Simulation summary

According to DFT (LDA), TiSSe (P3m1) has a near-Fermi-level density of states (DOS, window half-width ≈ 0.4 eV) of 0.288 states/eV per atom.
According to DFT-r2SCAN, a Cu dopant on an Ag site in Ag2Na (P6/mmm, #191) (substitution level 1/18) has a near-Fermi-level density of states (DOS, window half-width ≈ 0.4 eV) of 0.261 states/eV per atom.
According to DFT-r2SCAN, neutral Ca on the La site in Cd2LaCa (Fm-3m, #225) (supercell of 32 atoms) has a near-Fermi-level density of states (DOS, window half-width ≈ 0.4 eV) of 0.643 states/eV per atom.
According to DFT-r2SCAN, HfTa2NbC4 (P-1) has a near-Fermi-level density of states (DOS, window half-width ≈ 0.4 eV) of 0.294 states/eV per atom.
At the DFT-r2SCAN level, hexagonal NiSe (P63/mmc) shows a near-Fermi-level density of states (DOS, window half-width ≈ 0.4 eV) of 0.676 states/eV per atom.
As measured, Ba (Im-3m) has a shear modulus of 4.86 GPa (A2, 298 K), a Young's modulus of 12.7 GPa (bcc), a C11 of 12.6 GPa (single crystal), a C12 of 8 GPa (single crystal) and a C44 of 10 GPa (bcc). At the DFT-r2SCAN level, body-centered cubic barium shows a near-Fermi-level density of states (DOS, window half-width ≈ 0.4 eV) of 1.417 states/eV per atom, an arithmetic mean of the Voigt and Reuss shear moduli of 6.16 GPa, a polycrystalline Young's modulus (Hill) of 14.88 GPa, an elastic modulus C11 of 12.97 GPa, an elastic modulus C12 of 6.29 GPa and an elastic modulus C44 of 9.26 GPa.
At the DFT-r2SCAN level, a Fe dopant on a Co site in NiCo2Si6 (P-3m1, #164) (12.5% Fe doping) shows a near-Fermi-level density of states (DOS, window half-width ≈ 0.4 eV) of 0.276 states/eV per atom.
According to DFT-r2SCAN, Ge (Ia-3) has a near-Fermi-level density of states (DOS, window half-width ≈ 0.4 eV) of 0.197 states/eV per atom.
According to DFT-PBE, MoNb2N3 (P-6m2, #187) has a near-Fermi-level density of states (DOS, window half-width ≈ 0.4 eV) of 0.312 states/eV per atom.
At the DFT-PBEsol level, a neutral Y vacancy defect in B1 yttrium antimonide (supercell of 32 atoms) shows a near-Fermi-level density of states (DOS, window half-width ≈ 0.4 eV) of 0.292 states/eV per atom.
According to DFT-r2SCAN, In3GaSb4 (R3m) has a near-Fermi-level density of states (DOS, window half-width ≈ 0.4 eV) of 0.057 states/eV per atom.
At the DFT-PBE level, a Ga dopant on a Zn site in ZnSiAs2 (zinc silicon arsenide) (R3m, #160) (14.3% Ga doping) shows a near-Fermi-level density of states (DOS, window half-width ≈ 0.4 eV) of 0.175 states/eV per atom.
At the r²SCAN+D3(BJ)-ATM level, MoNbN2 (Pmm2, #25) shows a near-Fermi-level density of states (DOS, window half-width ≈ 0.4 eV) of 0.385 states/eV per atom.
At the DFT-PBE level, a neutral Rh vacancy defect (site 1 of 3) in Al2RhRu (Pm, #6) (supercell of 24 atoms) (remark: doubtful) shows a near-Fermi-level density of states (DOS, window half-width ≈ 0.4 eV) of 0.361 states/eV per atom.
At the DFT-PBEsol level, a Zr dopant on a Hf site in NaCl-type hafnium carbide (substitution level 1/16) (remark: doubtful) shows a near-Fermi-level density of states (DOS, window half-width ≈ 0.4 eV) of 0.143 states/eV per atom.
According to AM05, neutral Ge on the Rh site in RhLaGe3 (Fmm2, #42) (+1.2% biaxial strain in the (110) plane of the ordered structure, 25-atom supercell) has a near-Fermi-level density of states (DOS, window half-width ≈ 0.4 eV) of 0.349 states/eV per atom.
At the DFT-PBE level, a Ga dopant on a Zn site (next to 3 Sn and 7 Zn) in SnZn3 (Pmmn, #59) (16.7% Ga doping) shows a near-Fermi-level density of states (DOS, window half-width ≈ 0.4 eV) of 0.365 states/eV per atom.
At the DFT-PBEsol level, Pt on a lattice site in face-centered cubic palladium (substitution level 1/27) (remark: doubtful) shows a near-Fermi-level density of states (DOS, window half-width ≈ 0.4 eV) of 1.569 states/eV per atom.
At the r²SCAN+rVV10 level, ordered W0.75Mo0.25Se0.75Te1.25 (Pm, #6) shows a near-Fermi-level density of states (DOS, window half-width ≈ 0.4 eV) of 0.220 states/eV per atom.
At the DFT-r2SCAN level, an Al dopant on a Si site (site 8 of 8) in ordered Hf0.125Ti0.875Si (Pm, #6) (3.12% Al doping) shows a near-Fermi-level density of states (DOS, window half-width ≈ 0.4 eV) of 0.370 states/eV per atom.
According to DFT (LDA), neutral Ti on the Co site (6-fold site) in Co7Ti4Ge6 (Im-3m, #229) (supercell of 34 atoms) has a near-Fermi-level density of states (DOS, window half-width ≈ 0.4 eV) of 0.640 states/eV per atom.
According to DFT (LDA), a Ga dopant on a Sn site in ordered Sn0.5Ge0.5 (R-3m, #166) (substitution level 1/14) has a near-Fermi-level density of states (DOS, window half-width ≈ 0.4 eV) of 0.205 states/eV per atom.
According to DFT-PBE, Zn2MgLiCaBa (Pm, #6) has a near-Fermi-level density of states (DOS, window half-width ≈ 0.4 eV) of 0.663 states/eV per atom and a mixing energy relative to BaCaMg2Zn2 and BaCaLi2Zn2 in the Amm2 structure of -3.248 meV/atom.
At the r²SCAN+rVV10 level, Nb2CN (P3m1, #156) shows a near-Fermi-level density of states (DOS, window half-width ≈ 0.4 eV) of 0.587 states/eV per atom.
According to PBE+D3(BJ), Al3B3N3SbP2 (P-62m, #189) (remark: doubtful) has a near-Fermi-level density of states (DOS, window half-width ≈ 0.4 eV) of 0.056 states/eV per atom.
At the DFT-PBE level, Pb substituting for Hf in HfZrN2 (Pmma) (25% Pb) shows a near-Fermi-level density of states (DOS, window half-width ≈ 0.4 eV) of 0.305 states/eV per atom.
At the DFT-r2SCAN level, a Cl dopant on a B site in AlMoB MAB phase (substitution level 1/10) shows a near-Fermi-level density of states (DOS, window half-width ≈ 0.4 eV) of 0.248 states/eV per atom.
According to vdW-DF-C09, a neutral O vacancy defect (4-fold site) in ordered K0.5Li0.5Ti2O4 (F-43m, #216) (supercell of 28 atoms) has a near-Fermi-level density of states (DOS, window half-width ≈ 0.4 eV) of 0.444 states/eV per atom.
At the r²SCAN+rVV10 level, a B dopant on a C site (site 1 of 4) in ordered Ge0.5SiSn0.5C (P3m1, #156) (substitution level 1/12) shows a near-Fermi-level density of states (DOS, window half-width ≈ 0.4 eV) of 0.072 states/eV per atom.
At the r²SCAN+D3(BJ) level, a Cl dopant on a Se site (site 1 of 4) in MoW2NbSe8 (Pmm2, #25) (substitution level 1/16) shows a near-Fermi-level density of states (DOS, window half-width ≈ 0.4 eV) of 0.287 states/eV per atom.
According to DFT-PBEsol, ThAl3 (P63/mmc) has a near-Fermi-level density of states (DOS, window half-width ≈ 0.4 eV) of 0.511 states/eV per atom, an arithmetic mean of the Voigt and Reuss shear moduli of 43.95 GPa, a polycrystalline Young's modulus (Hill) of 113.5 GPa, an elastic modulus C11 of 127.3 GPa, an elastic modulus C12 of 77.16 GPa and an elastic modulus C13 of 62.64 GPa.
According to DFT-PBEsol, Ti5C2N3 (C2/m, #12) has a near-Fermi-level density of states (DOS, window half-width ≈ 0.4 eV) of 0.330 states/eV per atom.